compound	symmetry	case	functional	remark	result
ruthenium adatom on molybdenum (211)	-	-	PBEsol	the same calculation in r2SCAN+rVV10 missed its lab check on metal adatoms	adsorption energy referenced to the isolated gas-phase atom (negative if bound) -7.361 eV
low-density amorphous InGaZnO<sub>4</sub> (4.75 g/cm³)	-	Zn atom (bonded to 3 O; 3.21 Å from the defect) at an O vacancy holding one H (charge +1; as H on metal; the missing O was bonded to 1 In and 2 Ga; nearest metals In at 2.0 Å, Ga at 2.7 Å, Ga at 2.9 Å, Zn at 3.2 Å and Zn at 3.3 Å)	r2SCAN	not checked against measurements; a learned potential made the glass; includes a lasting rearrangement of the glass; without the cell's charged background, about 0.2 eV higher per unit of positive charge; with the core hole its sign may differ	Zn 1s XPS binding energy shift (initial-state approximation) referenced to the mean of all Zn sites in the defect-free film 1.19 eV; initial-state Zn 1s core-level binding energy shift relative to the same atom in the defect-free structure 0.36 eV
acetic acid adsorbed on hydroxylated hexagonal La2O3(0001), with 10.0 OH per nm²	-	coverage 0.83 per nm², reacted: split into C2H3O2 (on La) and H (on O), 1 O-H bond opened	rev-vdW-DF2//r2SCAN+rVV10	not checked against measurements; one of several forms of this termination; the surface is metastable, as it has a lower form; other products may be lower	E<sub>ads</sub> for reactive adsorption from the gas phase (negative if exothermic) -1.79 eV
dissociative electron attachment to gas-phase C<sub>2</sub>F<sub>5</sub>Cl giving CF<sub>2</sub>ClCF<sub>2</sub>⁻ (a weakly bound complex of fragments) + F	-	parent molecule: chloropentafluoroethane	r2SCAN-D4//ωB97X-D3(BJ)	not checked against measurements	0 K thermochemical threshold energy 2.93 eV
α-alumina	-	gold interstitial (Au<sub>i</sub>), net magnetization 0 μB (q = +1), 1 μB (q = 0), metastable geometry for q = +1	r2SCAN	one charge is never the lowest (negative U); from an extrapolated curve; such barriers missed their lab check, and real ones can be far lower	E<sub>b</sub>,n (classical, CC diagram, q = +1 before capture) 0.25 eV
CuAu-I ordered In<sub>0.5</sub>Ga<sub>0.5</sub>As	P-4m2	arsenic on the indium site (AsIn), net magnetization 0 μB (q = +2), 1 μB (q = +1)	HSE06	such energies were too low in their lab check	vertical PL energy, conduction band electron captured by the defect at q = +2 0.07 eV; vertical defect-to-conduction-band transition energy, initial charge +1 0.40 eV; vertical optical emission energy, defect to valence band, charge +1 before capture 0.23 eV; vertical hole photoionization energy of the defect in charge state +2 0.56 eV
β-silicon nitride	-	oxygen interstitial (O<sub>i</sub>), defect charge -2, conc. 1E20 cm-3, w/o free-carrier scattering, directional avg.	PBEsol (partly with r2SCAN force constants) + T-matrix and Boltzmann transport	the same calculation in r2SCAN missed its lab check on dopants that give free carriers; the defect's scattering is probably a little low; this method makes the pure crystal's conductivity far too high	added lattice thermal resistivity Δ(1/κ<sub>L</sub>) at room temperature 4.9 m K/kW
B in place of one Ta atom 1.3 Å below the Al-terminated Al3Ta(110) surface	-	B relaxes off the site	BEEF-vdW on rescaled rev-vdW-DF2 geometries	the same calculation in rev-vdW-DF2 missed its lab check on pure metals	formation energy of substitutional B at the Ta site relative to BH<sub>3</sub>(g) − 3/2 H<sub>2</sub>(g) and Ta(s) 2.32 eV; E<sub>seg</sub> (vs. equivalent site 4.0 Å deep, negative when this site is preferred) -0.07 eV